First-principles data

Task: estimate the HSE06 + SOC result for p-type transport in GaZn$_2$AgSe$_4$ [Pm, No. 6].
Answer: 300 K Seebeck coefficient when doped to 1e+18 carriers per cubic centimeter 448 uV/K, 300 K Seebeck coefficient when doped to 1e+19 carriers per cubic centimeter 257 uV/K, 300 K Seebeck coefficient when doped to 1e+20 carriers per cubic centimeter 106 uV/K and 300 K Seebeck coefficient when doped to 1e+21 carriers per cubic centimeter 30 uV/K

Q: What does r2SCAN+rVV10 give for FeRbS$_2$ [C2/c, No. 15] (for T = 300 K)?
A: The intragranular κ$_{lat}$ along the a axis (grain size 100 nm) is 1.3 W m⁻¹ K⁻¹, the single-grain lattice thermal conductivity κ$_l$ (b axis, 100 nm grain) is 0.69 W m⁻¹ K⁻¹ and the intragrain lattice thermal conductivity along c for a grain size of 100 nm is 3.7 W m⁻¹ K⁻¹.

Task: estimate the r2SCAN meta-GGA result for PdSi$_3$P$_4$ [I-42m, No. 121].
Answer: maximum e$_{33}$ over all directions 0.84 C/m2, longitudinal d$_{max}$ 5.9 pC/N, largest shear piezoelectric strain coefficient 11.3 pC/N, magnitude of d$_h$ 0.0 pC/N, maximum longitudinal piezoelectric voltage coefficient g$_{33}$* 31.6 mV m/N and highest electromechanical coupling constant K² (thickness mode) 1.9 %

Task: estimate the r2SCAN+rVV10 result for Al$_2$SrAs$_2$ [R-3m, No. 166] (for T = 600 K).
Answer: κ$_{ph}$ 5.7 W m⁻¹ K⁻¹, lattice thermal conductivity without isotope scattering 5.7 W m⁻¹ K⁻¹, lattice thermal conductivity κ$_L$ for 100 nm grains 4.3 W m⁻¹ K⁻¹, thermal diffusivity α (lattice only) 3.5 mm²/s, C$_V$ per unit volume 1.65 MJ/(m³ K) and specific-heat-weighted anharmonic phonon linewidth in percent of frequency 1.8

Q: What does r2SCAN+rVV10 give for ThBaCs$_2$S$_4$ [P2/m, No. 10]?
A: The Cs a-axis RMS displacement at 298 K is 0.169 Å, the √⟨u_b²⟩ of Cs at 298 K is 0.151 Å, the square root of the c-axis mean-square displacement (MSD) of Cs at 298 K is 0.141 Å, the Ba a-axis RMS displacement at 298 K is 0.092 Å, the √⟨u_b²⟩ of Ba at 298 K is 0.095 Å and the square root of the c-axis mean-square displacement (MSD) of Ba at 298 K is 0.122 Å.

Task: estimate the r2SCAN+U result for Rh$_3$FeZn$_2$O$_8$ [R-3m, No. 166] (for T = 300 K).
Answer: κ$_{ph}$ 32 W m⁻¹ K⁻¹, lattice thermal conductivity without isotope scattering 32 W m⁻¹ K⁻¹, lattice thermal conductivity κ$_L$ for 100 nm grains 14 W m⁻¹ K⁻¹, thermal diffusivity α (lattice only) 11 mm²/s, C$_V$ per unit volume 2.85 MJ/(m³ K) and specific-heat-weighted anharmonic phonon linewidth in percent of frequency 0.73

Task: estimate the r2SCAN meta-GGA result for Mg$_2$GeSe$_4$ [Pnma, No. 62] (for T = 600 K).
Answer: median heat-carrier MFP 18 nm, median v$_g$ (heat carriers) 2.2 km/s and median phonon scattering time for heat-carrying modes 7.0 ps

Q: What does r2SCAN meta-GGA give for zavaritskite (BiOF) (remark: has imaginary modes; without LO-TO splitting)?
A: The highest Γ-point phonon frequency is 536 cm⁻¹.

Task: estimate the r2SCAN+rVV10 result for MoTiTe$_3$F [P3m1, No. 156].
Answer: average frequency weighted by the Ti partial VDOS 200 cm⁻¹, average frequency weighted by the Mo partial VDOS 211 cm⁻¹, average frequency weighted by the Te partial VDOS 132 cm⁻¹ and average frequency weighted by the F partial VDOS 183 cm⁻¹

Task: estimate the r2SCAN meta-GGA result for the S(2p) photoemission peak of PtSeS [P3m1, No. 156] (reference: 2H-TaS2, in space group 194).
Answer: core-level binding energy referenced to the VBM 161.83 eV, core-level binding energy shift 1.02 eV, initial-state core-level shift 1.27 eV and core-level shift due to final-state effects -0.25 eV

Task: estimate the r2SCAN + SOC result for holes in ZnSO4·H2O [C2/c].
Answer: 900 K Seebeck coefficient when doped to 1e+18 carriers per cubic centimeter 789 uV/K, 900 K Seebeck coefficient when doped to 1e+19 carriers per cubic centimeter 591 uV/K, 900 K Seebeck coefficient when doped to 1e+20 carriers per cubic centimeter 394 uV/K and 900 K Seebeck coefficient when doped to 1e+21 carriers per cubic centimeter 203 uV/K

Task: estimate the r2SCAN meta-GGA result for RuNb$_3$ [Pm-3n, No. 223].
Answer: bulk resistivity at room temperature 28 μΩ cm

Task: estimate the r2SCAN+rVV10 result for ReCl$_3$ [R-3m, No. 166] (for T = 300 K).
Answer: wavenumber below which modes carry 50% of the heat in a polycrystal with 100 nm grains 23 cm⁻¹ and wavenumber below which modes carry 90% of the heat in a polycrystal with 100 nm grains 66 cm⁻¹

Task: estimate the r2SCAN+rVV10 result for Sc$_2$Te$_3$ [Immm, No. 71] (for T = 600 K).
Answer: median heat-carrier MFP 12 nm, median v$_g$ (heat carriers) 2.0 km/s and median phonon scattering time for heat-carrying modes 7.8 ps

Q: What does PBEsol + SOC give for GaYI [P-3m1, No. 164]?
A: The plasma frequency along the a axis is 2.0 eV and the ħω_p,c is 0.84 eV.

Q: What does r2SCAN meta-GGA give for MgLa$_2$O$_2$Se$_2$ [P-4m2, No. 115]?
A: The max. phonon frequency is 544 cm⁻¹, the highest zone-center longitudinal optical phonon frequency is 544 cm⁻¹, the average phonon frequency ⟨ω⟩ is 215 cm⁻¹, the Debye temperature from the first moment of the phonon density of states is 413 K, the widest gap in the phonon density of states is 19 cm⁻¹ and the zero-point energy correction is 40.1 meV atom⁻¹.

Q: What does r2SCAN + SOC give for n-type carriers in V$_4$Bi$_6$SrO$_{20}$ [P-1, No. 2] (remark: The electrons are so heavy that they may hop rather than move in bands, which the calculation assumes)?
A: The 300 K Seebeck coefficient when doped to 1e+18 carriers per cubic centimeter is -695 uV/K, the 300 K Seebeck coefficient when doped to 1e+19 carriers per cubic centimeter is -496 uV/K, the 300 K Seebeck coefficient when doped to 1e+20 carriers per cubic centimeter is -297 uV/K and the 300 K Seebeck coefficient when doped to 1e+21 carriers per cubic centimeter is -90 uV/K.

Q: What does r2SCAN + SOC give for electrons in InBF4 [Pnma]?
A: The 900 K Seebeck coefficient when doped to 1e+18 carriers per cubic centimeter is -676 uV/K, the 900 K Seebeck coefficient when doped to 1e+19 carriers per cubic centimeter is -478 uV/K, the 900 K Seebeck coefficient when doped to 1e+20 carriers per cubic centimeter is -284 uV/K and the 900 K Seebeck coefficient when doped to 1e+21 carriers per cubic centimeter is -116 uV/K.

Task: estimate the r2SCAN meta-GGA result for SnScCuS$_4$ [Imma, No. 74] (remark: without LO-TO splitting).
Answer: highest Γ-point phonon frequency 367 cm⁻¹

Q: What does r2SCAN meta-GGA give for La$_4$Ge$_3$S$_{12}$ [R3c, No. 161]?
A: The refractive index n$_⊥$ for polarisation normal to c is 2.530 and the refractive index n$_c$ (E ∥ c) is 2.539.

Task: estimate the r2SCAN+rVV10 result for Ba2SrAl2As4 [C2/m].
Answer: vibrational free energy at 50 K 28 meV atom⁻¹, vibrational free energy at 100 K 23 meV atom⁻¹, vibrational free energy at 200 K 1 meV atom⁻¹, vibrational free energy at 298 K -33 meV atom⁻¹, vibrational free energy at 600 K -177 meV atom⁻¹ and vibrational free energy at 1000 K -429 meV atom⁻¹

Q: What does HSE06 hybrid DFT give for Ca$_3$Mn(SO$_4$)$_2$(OH)$_6$·3H$_2$O [P6$_3$/mmc, No. 194]?
A: The high-frequency dielectric constant ε$_∞$ is 2.63, the refractive index (RI) is 1.62, the n$_{max}$ − n$_{min}$ is 0.025, the reflectance R (hν < E$_g$) is 0.056 and the electronic part of the polarisability (α$_{el}$) is 28.3 Å³ per formula unit.
Experimentally, Ca3Mn(OH)6(SO4)2(H2O)3 (P-62c) has a refractive index of 1.656 (at 589 nm, middle principal value).

Task: estimate the r2SCAN meta-GGA result for TaSmNaKO$_5$ [P4/nmm, No. 129].
Answer: root-mean-square displacement of K along one axis at 298 K 0.159 Å, root-mean-square displacement of Na along one axis at 298 K 0.092 Å, root-mean-square displacement of Sm along one axis at 298 K 0.074 Å, root-mean-square displacement of Ta along one axis at 298 K 0.068 Å and root-mean-square displacement of O along one axis at 298 K 0.098 Å

Q: What does r2SCAN+rVV10 give for ThTe$_3$ [P2$_1$/m, No. 11]?
A: The vibrational free energy at 50 K is 16 meV atom⁻¹, the vibrational free energy at 100 K is 8 meV atom⁻¹, the vibrational free energy at 200 K is -24 meV atom⁻¹, the vibrational free energy at 298 K is -67 meV atom⁻¹, the vibrational free energy at 600 K is -245 meV atom⁻¹ and the vibrational free energy at 1000 K is -541 meV atom⁻¹.